Calculated properties

When H3PO4-induced Hf–O bond scission in Hf(OSiH3)2(OH)-OSiH3 (a cluster representing hafnium silicate) in water (3 added explicit waters, c(etchant) = 1 mol/L, via initial addition of the new group to the metal) is calculated with ωB97M-V/C-PCM//B3LYP-D4 (remark: this method missed its lab check; the metal has fewer neighbors than in many solids, so may react far more easily than its film; the metal may hold too few waters; ωB97M-V's barriers on metals are below measured ones; forms with a further bridge, which can be much lower, were left out), the Gibbs energy barrier at 25 °C (largest rise from the reactants or any minimum reached first) is 64.6 kJ/mol and the log10 of the Eyring rate per bond in s⁻¹ (25 °C, 1 mol/L of etchant) is 1.5.
When the aqueous oxidation of the Si-Si bond of SiH2(SiH3)-SiH3 (a cluster model of silicon) by HO2⁻ (4 further explicit waters, etchant at 1 mol/L, multistep oxidation) is calculated with ωB97M-V/SMD//B3LYP-D4 (remark: this method missed its lab check), the gas-phase electronic part of the Gibbs energy barrier at 25 °C is -35.3 kJ/mol, the continuum solvation part of the Gibbs energy barrier at 25 °C is 42.2 kJ/mol, the zero-point part of the Gibbs energy barrier at 25 °C is 0.2 kJ/mol, the thermal enthalpy part of the Gibbs energy barrier at 25 °C is 5.7 kJ/mol and the entropic (-TΔS) part of the Gibbs energy barrier at 25 °C is 39.0 kJ/mol.
We ran r2SCAN+rVV10 on a surface Cu atom (bonded to 8 Cu, and to Cl of the adsorbate; level with the adsorbate-free surface's top heavy atom; one of 6 alike) beside the adsorbed product of the step WCl5 → WCl4* + Cl* on clean (100) surface of copper (areal coverage of 0.99 per square nanometer) (remark: may be in another magnetic state; the product may have lower forms) and found that its shortest bond length Cu-Cu is 2.46 Å, its longest bond length Cu-Cu is 2.58 Å and its bond length Cu-Cl (to the adsorbate) is 2.45 Å.
We ran r2SCAN+rVV10 on the etch step *AlF + *O + HF(g) + H2O(g) → *AlF-F + *O-H + H2O(g) (HF splitting its H-F bond over AlF and O, with H2O as the proton's relay) on amorphous Al2O3 with 7.2 × 10¹⁴ F atoms/cm² (at a site with one Al, initially bonded to F at 1.78 Å and to O at 1.80, 1.88, 1.88 and 1.88 Å, 1.11 nm² cell) (remark: a surface atom is also pulled from its site; one patch of a glass that a learned potential made; one site of one small amorphous model; the surface is metastable, as it has a lower form) and found that its length of the new Al-F bond in the product is 1.64 Å and its length of the new O-H bond in the product is 0.97 Å.
We ran LDA on wz-GaN:Zn,W with 25% Zn and 8.33% W as percentages of all cation sites (no applied stress, one quasirandom Ga32Zn12W4N48 supercell, lowest-energy route found for polarity inversion of 48 f.u., path unconstrained) (remark: not checked against measurements) and found that its switching barrier is 105.2 meV per formula unit.
We ran r2SCAN molecular dynamics on the recoil ejection of Si from the surface of bare C54-TiSi2(001) (kick 25° from the outward normal at a random open azimuth to the Si atom, which has 4 Si-Ti and 3 Si-Si bonds to the surface and is outermost, 1.57 nm² cell at 0 K, one trajectory after a recoil of 8.072 eV) and found that its rise of the Si (at 8.53 fs) is 0.57 Å, its rise of the Si (at 16.09 fs) is 1.06 Å, its rise of the Si (at 23.94 fs) is 1.54 Å, its rise of the Si (at 32.19 fs) is 2.02 Å, its rise of the Si (at 42.73 fs) is 2.55 Å and its rise of the Si (at 54.36 fs) is 3.05 Å.
When the etch step Cl2(g) → Cl (on 1 S) + Cl (on 1 Zn) (Cl2 breaking its Cl-Cl bond) on bare ZnS(110) (zinc-blende phase) (in-plane supercell area: 1.22 nm2) is calculated with RPBE//r2SCAN+rVV10 (remark: not checked against measurements), the adsorption energy before reaction (negative if bound) is 0.08 eV and the reaction energy (from the separated reactants to the product) is -0.22 eV.
We ran RPBE//r2SCAN+rVV10 on the reaction O(surface) + 1/2 S2(g) → S(surface) + 1/2 O2(g) on initially bare bixbyite Y2O3(111), after replacing 0.5 O per nm² by S (1.94 nm² cell) (remark: not checked against measurements) and found that its mean reaction energy (from zero up to this coverage) is 1.44 eV.
We ran harmonic transition-state theory on r2SCAN+rVV10//rev-vdW-DF2 on the step from cyclo[CH(O)CHCH2CH2CHCH]* and O* (initial state) to cyclo[CH(O)CHCHCH2CHCH]* and OH* (final state) on the Rh(100) facet (remark: the same calculation in rev-vdW-DF2 missed its lab check on barriers) and found that its log10 of the forward rate constant in s⁻¹ (200 °C, per site at unit coverages) is -1.4, its log10 of the forward rate constant in s⁻¹ (300 °C, per site at unit coverages) is 1.0 and its log10 of the forward rate constant in s⁻¹ (400 °C, per site at unit coverages) is 2.8.
When the reaction HCOOH* → HCOO* + H* on Ir(211) precovered with 1.8 CH2CHCH2 per nm² (1.09 nm² cell) is calculated with r2SCAN+rVV10//rev-vdW-DF2 (remark: not checked against measurements), the reaction energy (each species adsorbed separately) is -1.27 eV.
When gaseous SiH(NHtBu)2 (name: bis(tert-butylamido)hydridosilicon) is calculated with binary-encounter-Bethe (BEB) theory on G0W0 levels//ωB97X-D3(BJ) (remark: this method missed its lab check), the peak total electron-impact ionization cross section is 32.8 Å².
We ran BEEF-vdW on rev-vdW-DF2 geometries on an ordered monolayer of the sulfonic acid C10H5F17O3S (R-SO3H → RSO3* + H*, R = 1H,1H,2H,2H-perfluorodecyl, H* on a surface anion) on clean GaN(10-10) surface (molecular coverage 3.04 nm⁻², 1 per periodic cell) (remark: not checked against measurements) and found that its reaction energy per molecule (from the uncoated surface and the gas, negative if favourable) is -4.49 eV.
When the reaction O-H* + O-VO(OiPr)2* → (O)2VO(OiPr)* + iPrOH (later ligand exchange; following O-H* + VO(OiPr)3 → O-VO(OiPr)2* + iPrOH; the grafted V is bonded to one O of the surface) on amorphous SiO2 with 4.1×10¹⁴ OH/cm² (1.45 nm² simulation cell) is calculated with ωB97M-V//r2SCAN+rVV10 (remark: r2SCAN+rVV10 missed its lab check on barriers; one patch of a glass that a learned potential made), the activation barrier is 0.87 eV, the reverse barrier (from the adsorbed products) is 0.36 eV and the overall barrier (largest rise from any state to a later one, desorption included) is 1.14 eV.
When the gas-phase protolysis Hf(N(CH3)2)3Cp + HI → Hf(N(CH3)2)3I + CpH is calculated with transition-state theory with Eckart tunneling on ωB97M-V//ωB97X-D3(BJ) (remark: this method missed its lab check on rates; a far lower saddle may exist), the log10 of the rate constant in cm³ molecule⁻¹ s⁻¹ (100 °C, high-pressure limit) is -30.6, the log10 of the rate constant in cm³ molecule⁻¹ s⁻¹ (200 °C, high-pressure limit) is -27.1, the log10 of the rate constant in cm³ molecule⁻¹ s⁻¹ (300 °C, high-pressure limit) is -24.8 and the log10 of the rate constant in cm³ molecule⁻¹ s⁻¹ (400 °C, high-pressure limit) is -23.2.
We ran r2SCAN-D4//ωB97X-D3(BJ) on the gas-phase dissociative ionization e⁻ + V(OH)(OEt)3 → V(OH)(OEt)2⁺ + OEt + 2 e⁻ (remark: not checked against measurements; a structure keeps a stray imaginary mode) and found that its thermochemical threshold energy at 0 K is 10.00 eV.
When Nb_{Hf}–Y_{Hf} in monoclinic hafnium(IV) oxide (space group P21/c) (charge -1, spin 1/2, about C1 symmetry, nucleus: Nb with 7 O at 2.00 to 2.26 Å, part of the defect and with the most spin) is calculated with PBEsol on HSE06 geometries (remark: transition-metal guests' couplings missed their lab check; much of the isotropic part may be the PAW potential's error; the PAW potential put a test molecule's isotropic part far off; the orbital term is left out, and may be large), the isotropic ⁹³Nb hyperfine coupling a is -140 MHz.
We ran RPBE ΔSCF on r2SCAN+rVV10 geometries on a C atom (bonded to 2 H and 2 C; one of 2 alike) of intact adsorbed tricarbonyl(1,3-cyclohexadiene)ruthenium on Mo(110) with one threefold-site O atom per two top-layer Mo atoms (2×1 periodicity) (areal coverage of 0.89 per square nanometer) (remark: not checked against measurements; a bond of the surface opens; the hole is probably overscreened in this small cell; a charge-transfer final state, so the main line may lie higher) and found that its core-level C 1s binding-energy shift (relative to C bonded to 2 H and 2 C in gaseous Ru(chd)(CO)3, after adding the adsorbate-free surface's work function) is -0.43 eV.
When HF-mediated Si–O bond scission in the SiO2 model cluster Si(OH)F2-OSiH3 in water (with 2 extra explicit water molecules and 1 M etchant, via an associative route) is calculated with ωB97M-V/C-PCM//B3LYP-D4 (remark: this method missed its lab check), the Gibbs energy barrier at 25 °C (largest rise from the reactants or any minimum reached first) is 47.9 kJ/mol and the log10 of the Eyring rate per bond in s⁻¹ (25 °C, 1 mol/L of etchant) is 4.4.
When Pd on Dy's site in Dy2O3 (space group Ia-3) (on the 8a site with 6 O neighbours at a mean 2.28 Å) is calculated with HSE06, the distance from the Pd atom to its nearest neighbour, O (charge +3) is 1.95 Å, the displacement of the Pd atom from the lattice site (charge +3) is 0.04 Å, the distance from the Pd atom to its nearest neighbour, O (charge +1) is 2.04 Å, the displacement of the Pd atom from the lattice site (charge +1) is 0.00 Å, the distance from the Pd atom to its nearest neighbour, O (charge 0) is 2.09 Å and the displacement of the Pd atom from the lattice site (charge 0) is 0.00 Å.
We ran B2GP-PLYP-D3(BJ)//ωB97X-D3(BJ) on the gas-phase dissociative ionization e⁻ + Mn(CF3)(CO)4 → Mn(CO)4⁺ + CF3 + 2 e⁻ (remark: not checked against measurements; a ground state's spin is unsure) and found that its thermochemical threshold energy at 0 K is 10.66 eV.
When the gas-phase abstraction Ti(N(CH3)2)2Cl2 + CH3 → Ti(N(CH3)2)2Cl + CH3Cl is calculated with PBE0-D3(BJ)//ωB97X-D3(BJ) (remark: the same calculation in ωB97M-V missed its lab check on activation energies; the saddle lies below the separated products), the activation enthalpy at 298 K (from separated reactants, doublet path) is 66.6 kJ/mol.
When Si_{C}–Si_{C} in 4H-carborundum (energetically preferred configuration in each charge state) is calculated with DD-r2SCAN (remark: its two charges lie on unlike sites or axes; not checked against measurements), the transition level above valence band (+1/0) is 1.34 eV, the pressure coefficient of the transition level's height above the valence band (+1/0) is 12 meV/GPa and the pressure coefficient of the transition level's depth below the conduction band (+1/0) is -9 meV/GPa.
We ran r2SCAN molecular dynamics on one impact of a neutral 25 eV He atom on F- and NH-containing amorphous Si3N4 after atomic rearrangement (incident at 0° to the surface normal, trajectory 1.77 Å from H (height 0.7 Å above the top) and 1.30 Å from a top-level N, 0 K slab, depth zero at the host's highest atom and increasing inward) (remark: one trajectory, not a mean; a learned potential made the glass) and found that its distance from the projectile to its nearest atom (at 0.4 fs) is 2.80 Å, its distance from the projectile to its nearest atom (at 2.2 fs) is 2.33 Å, its distance from the projectile to its nearest atom (at 4.1 fs) is 1.97 Å, its distance from the projectile to its nearest atom (at 6 fs) is 1.58 Å, its distance from the projectile to its nearest atom (at 8.1 fs) is 1.42 Å and its distance from the projectile to its nearest atom (at 10.3 fs) is 1.17 Å.
When Al_{Ga}–Ca_{Ga} in monoclinic gallium sesquioxide (charge 0, spin 1/2, on the Ga site with 6 O at a mean 2.00 Å and the Ga site with 6 O at a mean 2.00 Å, about C1 symmetry, nucleus: Ca with 6 O at 2.14 to 2.32 Å, part of the defect, 2.32 Å from the atom with the most spin) is calculated with HSE06 (remark: the isotropic part lacks core polarization), the principal ⁴³Ca hyperfine value (smallest in size) is 2.40 MHz, the principal ⁴³Ca hyperfine value (middle in size) is 2.89 MHz and the principal ⁴³Ca hyperfine value (largest in size) is 2.94 MHz.